Computed values

Task: estimate the r2SCAN result for the barium zinc phosphide Ba3Zn2P4 (C2/m).
Answer: heat of formation -1.02 eV/atom

Task: estimate the r2SCAN result for the (2 2 1) surface of intermetallic ScCo (Pm-3m).
Answer: surface formation energy 2.06 J m-2

Q: What does r2SCAN give for the niobium oxide Nb2O3 (C2/c)?
A: The average screening-induced shift of the oxygen 1s level is 0.61 eV.

Q: What does DD-r2SCANH with spin-orbit coupling give for intermetallic Ba3Sn2 (P4_32_12)?
A: The energy by which the lowest direct gap exceeds the band gap with the DD-r2SCANH functional is 0.13 eV.

Task: estimate the r2SCAN result for the thulium copper oxide TmCuO2 (R-3m) (remark: 4f moments left out).
Answer: net spin moment 0.00 μB per atom

Task: estimate the r2SCAN result for the (10-12) surface of intermetallic MnCoGa (P-3m1).
Answer: E_vac − EF 4.29 eV

Q: What does r2SCAN give for the thallium manganese sulfide Tl2Mn3S6 (C2/m)?
A: The net spin moment is 1.00 μB per atom.

Q: What does r2SCAN give for Y2ZrPd3Al3 (Amm2)?
A: The r2SCAN pairing gap variation over the Fermi surface, with spin-orbit correction if any is 65 %, the clean-limit London penetration depth (r2SCAN, with any spin-orbit correction) is 69 nm, the r2SCAN superconducting coherence length in the clean limit, including any spin-orbit correction is 186 nm, the λep⟨(ħω)²⟩ in r²SCAN, including any correction for spin–orbit coupling is 173 meV² and the ω_log is 12.8 meV.

Task: estimate the r2SCAN+U result for Ba3Fe2O5 (Immm).
Answer: shear modulus 45 GPa and Young modulus 117 GPa

Q: What does r2SCAN with independent particles and HSE06's gap, at long wavelengths give for ScAl2CON (P3m1)?
A: The IPA birefringence Δn(0) in the static limit is 0.121 and the long-wavelength refractive index (IPA) is 2.32.

Task: estimate the r2SCAN result for La5Sn2Bi2 (Cmce).
Answer: calculated density 7.23 g cm⁻³, energy relative to the most stable decomposition products 2 meV/atom, cohesive energy 4.48 eV/atom and DOS at the Fermi level 0.70 per eV per atom

Task: estimate the Boltzmann equation in r2SCAN, with S's mass set to 128 result for EuGd3S4 (Pmmm) (temperature: 300, mass of: S, mass: 128.0) (remark: without scattering by electrons or spins; metallic, and in good metals electrons carry most of the heat; the lattice part leaves out scattering by electrons, so may be too high).
Answer: κl,b (300 K, BTE, r2SCAN, mass substitution on one element) 22.66 W/mK and phonon thermal conductivity in the c direction at 300 K from the BTE with r2SCAN force constants and one element assigned a different mass 18.79 W/mK